Formula, System, Functional, Remark, Oxygen-17 quadrupolar coupling C_Q [MHz]
amorphous InZnO_x (In/Zn = 1/2), "O atom (bonded to 3 In; to 2 In and 1 Zn without the defect; 3.83 Å from the defect) at interstitial H (charge -1; as a hydroxyl; nearest metals Zn at 2.4 Å, Zn at 2.4 Å, In at 2.6 Å, In at 2.7 Å and Zn at 2.7 Å)", LAK on r2SCAN geometries, "such values missed their lab check; a learned potential made the glass; it may ionize in a larger cell; metals trap two of the electrons, and in HSE06 such forms are almost never as stable as charge +1; includes a lasting rearrangement of the glass", -5.55